DFT results

Y5CuIn4 [P4/mmm] was studied in r2SCAN, where its intraband plasma frequency equals 3.33 eV, its Fermi-surface rms average of v<sub>F</sub> equals 4.26 ×10⁵ m/s, its interconnect figure of merit ρλ equals 22.3 ×10⁻¹⁶ Ω m², its lowest plasma frequency ω<sub>p</sub> equals 2.31 eV, its largest principal plasma frequency equals 3.73 eV and its resistivity scaling figure of merit ρλ for the best axis equals 18.5 ×10⁻¹⁶ Ω m².

Ge3Te4 [R-3m] was studied in r²SCAN+rVV10, where its intraband plasma frequency equals 4.29 eV, its Fermi-surface rms average of v<sub>F</sub> equals 5.63 ×10⁵ m/s, its interconnect figure of merit ρλ equals 16.6 ×10⁻¹⁶ Ω m², its lowest plasma frequency ω<sub>p</sub> equals 3.42 eV, its largest principal plasma frequency equals 4.66 eV and its resistivity scaling figure of merit ρλ for the best axis equals 15.0 ×10⁻¹⁶ Ω m².

NiPtSi2 [P21/m] was studied in r2SCAN, where its intraband plasma frequency equals 4.68 eV, its Fermi-surface rms average of v<sub>F</sub> equals 5.59 ×10⁵ m/s, its interconnect figure of merit ρλ equals 14.2 ×10⁻¹⁶ Ω m², its lowest plasma frequency ω<sub>p</sub> equals 4.16 eV, its largest principal plasma frequency equals 5.13 eV and its resistivity scaling figure of merit ρλ for the best axis equals 12.5 ×10⁻¹⁶ Ω m².

Ba<sub>2</sub>GaSe<sub>4</sub> [P2<sub>1</sub>/m] was studied in r²SCAN+rVV10, where its intraband plasma frequency equals 2.99 eV, its Fermi-surface rms average of v<sub>F</sub> equals 11.7 ×10⁵ m/s, its interconnect figure of merit ρλ equals 64.2 ×10⁻¹⁶ Ω m², its lowest plasma frequency ω<sub>p</sub> equals 0.13 eV, its largest principal plasma frequency equals 5.17 eV and its resistivity scaling figure of merit ρλ for the best axis equals 21.4 ×10⁻¹⁶ Ω m².

Within r²SCAN+rVV10, AgInSbSe<sub>4</sub> [Imma] is found to have an intraband plasma frequency of 2.06 eV, a Fermi-surface rms average of v<sub>F</sub> of 3.47 ×10⁵ m/s, an interconnect figure of merit ρλ of 41.1 ×10⁻¹⁶ Ω m², a lowest plasma frequency ω<sub>p</sub> of 1.90 eV, a largest principal plasma frequency of 2.20 eV and a resistivity scaling figure of merit ρλ for the best axis of 39.4 ×10⁻¹⁶ Ω m².

AuGe<sub>2</sub>S<sub>2</sub> [C2/m] was studied in r²SCAN+rVV10, where its intraband plasma frequency equals 2.33 eV, its Fermi-surface rms average of v<sub>F</sub> equals 3.80 ×10⁵ m/s, its interconnect figure of merit ρλ equals 42.9 ×10⁻¹⁶ Ω m², its lowest plasma frequency ω<sub>p</sub> equals 0.83 eV, its largest principal plasma frequency equals 3.33 eV and its resistivity scaling figure of merit ρλ for the best axis equals 23.1 ×10⁻¹⁶ Ω m².

Ca2AgZn4Ge3 [P-4m2] was studied in r2SCAN, where its intraband plasma frequency equals 4.37 eV, its Fermi-surface rms average of v<sub>F</sub> equals 7.66 ×10⁵ m/s, its interconnect figure of merit ρλ equals 21.1 ×10⁻¹⁶ Ω m², its lowest plasma frequency ω<sub>p</sub> equals 2.77 eV, its largest principal plasma frequency equals 4.98 eV and its resistivity scaling figure of merit ρλ for the best axis equals 16.5 ×10⁻¹⁶ Ω m².

Within r2SCAN, MnSc<sub>2</sub>Si<sub>2</sub> [C2/m] is found to have an intraband plasma frequency of 1.08 eV, a Fermi-surface rms average of v<sub>F</sub> of 1.53 ×10⁵ m/s, an interconnect figure of merit ρλ of 76.2 ×10⁻¹⁶ Ω m², a lowest plasma frequency ω<sub>p</sub> of 1.00 eV, a largest principal plasma frequency of 1.16 eV and a resistivity scaling figure of merit ρλ for the best axis of 62.1 ×10⁻¹⁶ Ω m².

Within r2SCAN, Ag5Ga2Al2 [C2/m] is found to have an intraband plasma frequency of 6.23 eV, a Fermi-surface rms average of v<sub>F</sub> of 9.48 ×10⁵ m/s, an interconnect figure of merit ρλ of 12.9 ×10⁻¹⁶ Ω m², a lowest plasma frequency ω<sub>p</sub> of 5.60 eV, a largest principal plasma frequency of 6.82 eV and a resistivity scaling figure of merit ρλ for the best axis of 11.5 ×10⁻¹⁶ Ω m².

Within r2SCAN, Y2RuAl3 [R-3m] is found to have an intraband plasma frequency of 4.00 eV, a Fermi-surface rms average of v<sub>F</sub> of 4.26 ×10⁵ m/s, an interconnect figure of merit ρλ of 13.8 ×10⁻¹⁶ Ω m², a lowest plasma frequency ω<sub>p</sub> of 3.90 eV, a largest principal plasma frequency of 4.05 eV and a resistivity scaling figure of merit ρλ for the best axis of 13.7 ×10⁻¹⁶ Ω m².

Within r2SCAN, Sb<sub>3</sub>SiTi<sub>5</sub> [P6<sub>3</sub>/mcm] is found to have an intraband plasma frequency of 2.10 eV, a Fermi-surface rms average of v<sub>F</sub> of 2.38 ×10⁵ m/s, an interconnect figure of merit ρλ of 29.3 ×10⁻¹⁶ Ω m², a lowest plasma frequency ω<sub>p</sub> of 1.83 eV, a largest principal plasma frequency of 2.57 eV and a resistivity scaling figure of merit ρλ for the best axis of 21.0 ×10⁻¹⁶ Ω m².

Within r2SCAN, AuGe<sub>4</sub>Na<sub>3</sub> [Pmmn] is found to have an intraband plasma frequency of 1.86 eV, a Fermi-surface rms average of v<sub>F</sub> of 7.27 ×10⁵ m/s, an interconnect figure of merit ρλ of 139 ×10⁻¹⁶ Ω m², a lowest plasma frequency ω<sub>p</sub> of 0.57 eV, a largest principal plasma frequency of 3.08 eV and a resistivity scaling figure of merit ρλ for the best axis of 62.4 ×10⁻¹⁶ Ω m².

Within r2SCAN, ZrTiSb [I4/mmm] is found to have an intraband plasma frequency of 1.98 eV, a Fermi-surface rms average of v<sub>F</sub> of 2.81 ×10⁵ m/s, an interconnect figure of merit ρλ of 40.0 ×10⁻¹⁶ Ω m², a lowest plasma frequency ω<sub>p</sub> of 1.53 eV, a largest principal plasma frequency of 2.16 eV and a resistivity scaling figure of merit ρλ for the best axis of 34.2 ×10⁻¹⁶ Ω m².

Within r2SCAN, AlAu<sub>4</sub>Ga<sub>3</sub>Sr<sub>2</sub> [P-4m2] is found to have an intraband plasma frequency of 5.06 eV, a Fermi-surface rms average of v<sub>F</sub> of 7.19 ×10⁵ m/s, an interconnect figure of merit ρλ of 14.2 ×10⁻¹⁶ Ω m², a lowest plasma frequency ω<sub>p</sub> of 3.65 eV, a largest principal plasma frequency of 5.64 eV and a resistivity scaling figure of merit ρλ for the best axis of 11.2 ×10⁻¹⁶ Ω m².

NbFeGe [P4/nmm] was studied in r2SCAN, where its intraband plasma frequency equals 2.53 eV, its Fermi-surface rms average of v<sub>F</sub> equals 2.93 ×10⁵ m/s, its interconnect figure of merit ρλ equals 24.8 ×10⁻¹⁶ Ω m², its lowest plasma frequency ω<sub>p</sub> equals 2.35 eV, its largest principal plasma frequency equals 2.62 eV and its resistivity scaling figure of merit ρλ for the best axis equals 22.0 ×10⁻¹⁶ Ω m².

Within r2SCAN, ordered Sr<sub>0.5</sub>Ca<sub>0.5</sub>Zn [P4/mmm] is found to have an intraband plasma frequency of 5.32 eV, a Fermi-surface rms average of v<sub>F</sub> of 7.06 ×10⁵ m/s, an interconnect figure of merit ρλ of 13.2 ×10⁻¹⁶ Ω m², a lowest plasma frequency ω<sub>p</sub> of 5.22 eV, a largest principal plasma frequency of 5.36 eV and a resistivity scaling figure of merit ρλ for the best axis of 13.1 ×10⁻¹⁶ Ω m².

AuBiSb2 [C2/m] was studied in r²SCAN+rVV10, where its intraband plasma frequency equals 7.20 eV, its Fermi-surface rms average of v<sub>F</sub> equals 11.4 ×10⁵ m/s, its interconnect figure of merit ρλ equals 11.5 ×10⁻¹⁶ Ω m², its lowest plasma frequency ω<sub>p</sub> equals 6.26 eV, its largest principal plasma frequency equals 8.29 eV and its resistivity scaling figure of merit ρλ for the best axis equals 8.82 ×10⁻¹⁶ Ω m².

Within r2SCAN, SnTi<sub>2</sub>Zn<sub>2</sub> [Cmmm] is found to have an intraband plasma frequency of 2.37 eV, a Fermi-surface rms average of v<sub>F</sub> of 3.04 ×10⁵ m/s, an interconnect figure of merit ρλ of 28.3 ×10⁻¹⁶ Ω m², a lowest plasma frequency ω<sub>p</sub> of 1.86 eV, a largest principal plasma frequency of 2.98 eV and a resistivity scaling figure of merit ρλ for the best axis of 19.4 ×10⁻¹⁶ Ω m².

Within r2SCAN, Au<sub>5</sub>Pt<sub>3</sub> [P2/m] is found to have an intraband plasma frequency of 6.72 eV, a Fermi-surface rms average of v<sub>F</sub> of 8.60 ×10⁵ m/s, an interconnect figure of merit ρλ of 9.70 ×10⁻¹⁶ Ω m², a lowest plasma frequency ω<sub>p</sub> of 6.36 eV, a largest principal plasma frequency of 7.11 eV and a resistivity scaling figure of merit ρλ for the best axis of 8.09 ×10⁻¹⁶ Ω m².

Within r2SCAN, Mg4CoZn [I4/mcm] is found to have an intraband plasma frequency of 2.96 eV, a Fermi-surface rms average of v<sub>F</sub> of 3.95 ×10⁵ m/s, an interconnect figure of merit ρλ of 25.1 ×10⁻¹⁶ Ω m², a lowest plasma frequency ω<sub>p</sub> of 2.67 eV, a largest principal plasma frequency of 3.09 eV and a resistivity scaling figure of merit ρλ for the best axis of 22.7 ×10⁻¹⁶ Ω m².

Within r2SCAN, LaInAl [P-6m2] is found to have an intraband plasma frequency of 3.65 eV, a Fermi-surface rms average of v<sub>F</sub> of 5.30 ×10⁵ m/s, an interconnect figure of merit ρλ of 20.3 ×10⁻¹⁶ Ω m², a lowest plasma frequency ω<sub>p</sub> of 3.04 eV, a largest principal plasma frequency of 3.92 eV and a resistivity scaling figure of merit ρλ for the best axis of 18.3 ×10⁻¹⁶ Ω m².

PRhSc [Pnma] was studied in r2SCAN, where its intraband plasma frequency equals 2.88 eV, its Fermi-surface rms average of v<sub>F</sub> equals 2.73 ×10⁵ m/s, its interconnect figure of merit ρλ equals 18.0 ×10⁻¹⁶ Ω m², its lowest plasma frequency ω<sub>p</sub> equals 2.03 eV, its largest principal plasma frequency equals 3.30 eV and its resistivity scaling figure of merit ρλ for the best axis equals 14.0 ×10⁻¹⁶ Ω m².

Within r2SCAN, CrFe<sub>4</sub> [Fmmm] is found to have an intraband plasma frequency of 5.21 eV, a Fermi-surface rms average of v<sub>F</sub> of 4.20 ×10⁵ m/s, an interconnect figure of merit ρλ of 8.91 ×10⁻¹⁶ Ω m², a lowest plasma frequency ω<sub>p</sub> of 4.31 eV, a largest principal plasma frequency of 5.79 eV and a resistivity scaling figure of merit ρλ for the best axis of 6.71 ×10⁻¹⁶ Ω m².

Within r2SCAN, LaFeGa2 [Cmmm] is found to have an intraband plasma frequency of 1.20 eV, a Fermi-surface rms average of v<sub>F</sub> of 1.91 ×10⁵ m/s, an interconnect figure of merit ρλ of 74.1 ×10⁻¹⁶ Ω m², a lowest plasma frequency ω<sub>p</sub> of 0.91 eV, a largest principal plasma frequency of 1.47 eV and a resistivity scaling figure of merit ρλ for the best axis of 56.6 ×10⁻¹⁶ Ω m².